First-principles data

* reaction CuCl* + Al* → AlCl* + Cu* on Al-terminated θ-CuAl2(001): rev-vdW-DF2 (remark: this method missed its lab check; the saddle is only one stage's, and another may be higher; DFT didn't follow the whole path) ΔE‡ from the separately adsorbed reactants 0.57 eV
* baddeleyite-type HfO2, Tc-for-Hf substitution, N↑ − N↓ equivalent to 1 μB at q = +2 and 2 μB at q = +1: HISS (remark: the host also self-traps holes; such barriers missed their lab check, and real ones can be far lower) classical thermal barrier for hole capture from the 1D configuration-coordinate model, starting charge state +1 0.01 eV, activation barrier for capture of a hole at charge +1, Marcus model 0.00 eV